Formula; Case; Functional; Remark; Potential energy relative to the slab at rest and the projectile at infinity [eV]
OH-terminated Si(111); one impact of a neutral 50 eV Ar atom, incident along the surface normal, on a trajectory passing 1.68 Å from the O atom 1.7 Å above the top and 1.72 Å from the Si atom at the top, substrate at 0 K, at the moment of maximum force on the projectile; r2SCAN+rVV10 on r2SCAN geometries; "not checked against measurements; one trajectory, not a mean"; 26.43